Formula & Space group & Case & Method & Result & measured \\
\hline
InGaCm2O6 & P21/c & - & r²SCAN & density 10.26 g/cm³; energy above competing phases 27 meV/atom; cohesive energy 5.73 eV/atom & - \\
MnBe2 & No. 194 & - & GGA-PBE & density 4.75 g/cm³; energy above competing phases -101 meV/atom; cohesive energy 4.04 eV/atom; states at Fermi level 0.50 per eV per atom & density = 4.494 g/cm³ (X-ray density) \\
CsMnF4 & I4/mcm & - & GGA-PBE & density 3.42 g/cm³; energy above competing phases 55 meV/atom; cohesive energy 4.14 eV/atom & - \\
BaCa(SO4)2 & No. 150 & - & r²SCAN & density 3.25 g/cm³; cohesive energy 5.11 eV/atom & - \\
LiFe2F6 & No. 150 & - & r²SCAN+U & density 3.77 g/cm³ & - \\
AgSi2P3 & No. 9 & - & r²SCAN & density 3.67 g/cm³; energy above competing phases 8 meV/atom; cohesive energy 3.88 eV/atom & - \\
Hf2SnS6 & No. 164 & nonmagnetic calculation & GGA-PBE & density 4.60 g/cm³; cohesive energy 4.99 eV/atom & - \\
BaBiTaO6 & P-6c2 & - & r²SCAN & density 6.92 g/cm³; energy above competing phases 50 meV/atom; cohesive energy 5.60 eV/atom & - \\
TiNb2O3 & No. 123 & - & r²SCAN+U & density 6.45 g/cm³; energy above competing phases 60 meV/atom; states at Fermi level 0.20 per eV per atom & - \\
CoPS & No. 31 & - & r²SCAN & density 5.02 g/cm³; energy above competing phases -90 meV/atom; cohesive energy 4.30 eV/atom & CoPS (pyrite-type derivative, tetragonal): density = 5.08 g/cm³ (298 K, X-ray density) \\
ScReZn & No. 156 & - & r²SCAN & density 9.73 g/cm³; cohesive energy 4.69 eV/atom; states at Fermi level 0.821 per eV per atom & - \\
Sr2Sn & No. 225 & - & r²SCAN & density 3.80 g/cm³; energy above competing phases 16 meV/atom; cohesive energy 3.02 eV/atom & Sr2Sn (NiSiTi type, Pnma): density = 4.29 g/cm³ (X-ray diffraction) \\